- CdTe in F-43m, 90° partial dislocation of Shockley type, Burgers vector 1/6⟨112⟩, line along ⟨110⟩, glide plane (111), core structure: glide set, unreconstructed, dipole array with cores 22 Å apart: r2SCAN (remark: this method missed its lab check; the cell has little or no gap, so it may not be converged; the structures' cores lie at unlike spacings) relative core energy ΔE_core (vs the r2SCAN ground-state core, mean of Cd and Te cores) 0.004 eV/Å
- interstitial O near the interface of amorphous Al2O3 on bixbyite In2O3(001), 1.9 Å into the amorphous Al2O3 from interface 2, bonded to 2 Al + 1 In at charge +2, bonded to 4 Al at charge -2: HSE06 (remark: one site in one model; the defect moves or rebonds away from this site; its depth differs with its charge) M_tot (spin) for charge state +1 1 μB, closest-neighbor bond length of the O atom, to Al, charge state +1 1.831 Å, intrinsic atomic orbital (IAO) partial charge of O in charge state +1 -0.84 e, largest atomic Hirshfeld spin population, on O, charge state +1 0.49 μB
- amorphous InGaZnO4 with a low mass density of 4.75 g cm⁻³, O atom (bonded to 2 In and 1 Zn; 3.60 Å from the defect) at interstitial H (charge +1; as a hydroxyl; nearest metals In at 2.8 Å, In at 2.8 Å, Ga at 2.8 Å, In at 2.9 Å and Ga at 2.9 Å): HSE06 on r²SCAN geometries (remark: such values missed their lab check; a learned potential made the glass) ¹⁷O quadrupolar coupling constant C_Q 5.49 MHz
- Cu in Fm-3m, Mg-B pair (Mg on Cu's site and interstitial B), 108-site supercell, 2.27 Å apart, sharing 4 host neighbours, B beside 5 Cu: r2SCAN change in relaxation volume upon pair formation 0.9 Å3, largest displacement among the host lattice atoms 0.43 Å, Bader charge on Mg 1.54 e, closest Mg-Cu contact 2.52 Å, displacement of Mg from the ideal lattice site 0.14 Å, Bader charge on B -0.36 e
- amorphous-phase Si2N2O, reaction Si-N + NH3 → Si-NH2 + H-N of one molecule with one Si-N bond, at the bond with the lowest transition state found: rev-vdW-DF2 on r²SCAN+rVV10 geometries (remark: barely checked against measurements; a learned potential made the glass; probably about 0.2 eV too low, to judge by coupled cluster on molecules) energy barrier relative to the most stable pre-reaction complex at the bond 0.55 eV
- a-HfO2 (6.7 OH/nm²), tetrakis(dimethylamido)hafnium adsorbed on a full inhibitor layer of acetylacetone (enol) (bound by Hacac + OH* → C5H7O2* + H2O; 3.3 per nm²), less one molecule per cell,, 1.19 nm² cell, gas at 10 Pa: transition-state theory on HSE06-D3(BJ)//r²SCAN+rVV10 (remark: not checked against measurements; one patch of a glass that a learned potential made; with estimated vibrations) log10 θ_eq of the intact molecule at 250 °C, neglecting reactions -8.2
- corundum-type Ga2O3, Mg-for-Ga substitution, charge -1, no free-carrier scattering, 1e20 defects/cm³, averaged over directions: r²SCAN + T-matrix and Boltzmann transport (remark: this method missed its lab check on dopants that give free carriers) lattice thermal conductivity at 300 K with defect scattering from the mass difference only 15.9 W m⁻¹ K⁻¹
- tetragonal (P42/nmc) ZrO2 with Sr on 6.25% of the cation sites and compensating vacancies on 3.12% of the O sites, stress-free, one quasi-random Zr30Sr2O62 cell: r2SCAN (remark: not checked against measurements) average high-frequency dielectric constant ε_∞ 4.96
- the gas-phase ion-pair formation e⁻ + SnH(NH2)2 → SnH(NH2)⁺ + NH2⁻ + e⁻: ωB97M-V//ωB97X-D3(BJ) (remark: not checked against measurements) 0 K thermochemical threshold energy 9.39 eV
- beta-Si3N4 in P63/m, interstitial O, net spin 0 μB at charge 0 and 1 μB at charge -1: r2SCAN (remark: one charge is never the lowest (negative U); from an extrapolated curve; such barriers missed their lab check, and real ones can be far lower) classical activation energy for electron capture at charge 0, from the CC diagram 0.01 eV, electron capture barrier from Marcus theory (initial charge state 0) 0.01 eV, ΔE_b for hole capture, q = -1 (classical, from potential energy curves along the configuration coordinate) 0.05 eV, E_b (Marcus), hole capture, q = -1 0.13 eV
- the gas-phase reaction Si(NMe2)2(OiPr)2 → Si(NMe2)(OiPr)2 + NMe2: ωB97M(2)//PBE0-D3(BJ) (remark: not checked against measurements) DH_298 (bond dissociation enthalpy) 435.9 kJ/mol
- VN(111)/Pca2_1-Hf0.5Zr0.5O2(111)/VN(111) junction in short circuit with V termination of both electrodes, 6 cation planes thick, ordered alloy, rock-salt VN strained to fit the film, abrupt single-domain model, polarization counted from cubic fluorite: PBEsol on r²SCAN+rVV10 geometries (remark: the same calculation in HSE06 missed its lab check; the electrode is strained by up to 6.9%; an electrode reconstructed) electron Schottky barrier height with polarization pointing away from the interface 0.91 eV, φ_Bn at the interface where P points from the film into the electrode 0.81 eV, E_F − E_V at the interface that the polarisation points away from 3.14 eV, hole barrier height for polarization directed toward the interface 3.23 eV
- Ru(0001)-(2×2) with 0.25 ML of O in hcp sites, Cl atom (in Cl4Mo; bonded to Mo) of reacted MoCl5 (split into Cl4Mo (on Ru) and Cl (on Ru)), coverage 0.99 per nm²: PBEsol ΔSCF on r²SCAN+rVV10 geometries (remark: its lab check passed, but had no case like this; other products may be lower) binding energy of the Cl 2p3/2 photoemission line (zero at the Fermi level, calibrated using one measured line) 197.50 eV
- a-In–Ga–Zn–O with cation ratio In:Ga:Zn = 4:1:1, H atom (of a hydroxyl; nearest O at 1.009 and 1.64 Å; its O has Zn at 2.08 Å (which has 4 O), In at 2.17 Å (5 O), In at 2.31 Å (5 O)) at interstitial H (charge +1; as a hydroxyl; nearest metals Zn at 2.4 Å, In at 2.5 Å, In at 2.6 Å, In at 2.7 Å and In at 2.7 Å): LAK on r²SCAN geometries (remark: such values missed their lab check, which had only other elements; a learned potential made the glass) ²H C_Q 0.167 MHz, quadrupolar asymmetry 0.05
- gaseous SiMe2Br⁻, singlet, anion of: bromodimethylsilicon: ωB97X-D3(BJ) net Hirshfeld charge on the Si atom -0.12 e, sum of Hirshfeld atomic charges within each CH3 ligand -0.25 e, net Hirshfeld charge on the Br atom -0.37 e
- a-In–Ga–Zn–O with cation ratio In:Ga:Zn = 3:1:2, O atom (bonded to 1 In, 1 Ga and 2 Zn; 3.58 Å from the defect) at interstitial H (charge -1; as H on metal; nearest metals In at 1.7 Å, Ga at 1.9 Å, Zn at 2.9 Å, Ga at 3.0 Å and Ga at 3.2 Å): r2SCAN (remark: such values missed their lab check; a learned potential made the glass; usually not the lowest form at this charge) ¹⁷O quadrupolar coupling constant C_Q -3.04 MHz, quadrupolar asymmetry 0.14
- alpha-quartz SiO2 in P3221, O self-interstitial, charge -1, spin 1/2, about C1 symmetry, nucleus: O with 2 Si at 1.70 to 1.82 Å, part of the defect and with the most spin: r²SCAN on HSE06 geometries (remark: in a test radical the isotropic part was over 25% off the all-electron value) Fermi contact hyperfine coupling a_iso of ¹⁷O -50.4 MHz, ¹⁷O anisotropic HFCC A_aniso (A∥ = A_iso + 2A_aniso) -90.5 MHz
- the aqueous cleavage of the Si-N bond of SiH-NH at a corner of the cage Si4(NH)6, whose other corners bear H (a cluster model of silicon nitride) by H3PO4, 3 further explicit waters, etchant at 1 mol/L, direct path with no adduct: LC-ωPBE-D3(BJ)/SMD//B3LYP-D4 (remark: this method missed its lab check; the change with temperature is unreliable; ωB97M-V's Si-N barriers are far below those from measured etch rates) log10 of the reaction rate per bond in 1/s from the Eyring equation at 80 °C with 1 M etchant 10.5, log10 of the reaction rate per bond in 1/s from the Eyring equation at 160 °C with 1 M etchant 9.5
- C2H6 adsorption on Si0.5Ge0.5(100), each dimer OH-terminated at Si and H-terminated at Ge, in an alternating (zigzag) arrangement along the row, coverage 0.82 per nm², intact: RPBE-D3//r²SCAN+rVV10 (remark: not checked against measurements; one random arrangement of the alloy) energy of adsorption, negative when adsorption is favorable -0.22 eV
- wurtzite AlN with 12.5% Sr and 12.5% Ge on the cation sublattice, stress-free, one quasi-random Al36Sr6Ge6N48 cell: LDA √(C_33^D/ρ) 8.98 km s⁻¹
- Si-N hydrolysis reaction, assisted by H2PO4⁻, in aqueous etching of silicon nitride (modeled as a Si(NH2)2F-NHSiH3 cluster), 3 further explicit waters, etchant at 1 mol/L, associative path: ωB97M-V/C-PCM//B3LYP-D4 (remark: this method missed its lab check) free energy of the pre-reaction complex with respect to the isolated reactants at 25 °C 17.1 kJ/mol, Gibbs free energy change at 25 °C from the separated reactants to transition state 1 (Si-O bond-forming step) 39.3 kJ/mol, ΔG of the first intermediate (adduct) vs. separated reactants at 25 °C 25.8 kJ/mol, Gibbs energy ΔG of the 2nd intermediate (addition complex) relative to the infinitely separated reactants at 25 °C 24.7 kJ/mol, Int3 adduct free energy vs. free reactants (25 °C) -24.2 kJ/mol, ΔG(TS4) vs. separated reactants (H transfer, 25 °C) -12.0 kJ/mol
- 2H-WS2 (P63/mmc) with Cl on 2.08% of the S sites (7.7×10²⁰ cm⁻³), bulk layered crystal, periodic array of neutral dopants, at the undoped r2SCAN+rVV10 lattice, no spin-orbit coupling: r²SCAN on r²SCAN+rVV10 geometries (remark: not checked against measurements) doping-induced valence band edge shift (aligned at the host cores) -0.030 eV, unfolded spectral weight of the valence band maximum 99 %, VBM weight on Cl 0.2 %, host-core-aligned shift of the conduction band minimum (CBM) with doping -0.082 eV, CBM spectral weight 91 %, Cl character of the CBM 1.8 %
- the gas-phase dissociative electron attachment e⁻ + Se(SiMe3)F → Se(SiMe3) + F⁻: ωB97M-V//ωB97X-D3(BJ) (remark: not checked against measurements) 0 K thermochemical threshold energy -0.01 eV
- single W adatom on W(110) with a 3:1 W:Mg mixed surface layer: transition-state theory on r²SCAN+rVV10 (remark: not checked against measurements; the added element's arrangement is assumed) rate constant k_hop(25 °C) per path, easiest direction 2.4e-34 s⁻¹, rate constant k_hop(100 °C) per path, easiest direction 5.1e-25 s⁻¹, rate constant k_hop(250 °C) per path, easiest direction 2.2e-14 s⁻¹, rate constant k_hop(400 °C) per path, easiest direction 1.7e-08 s⁻¹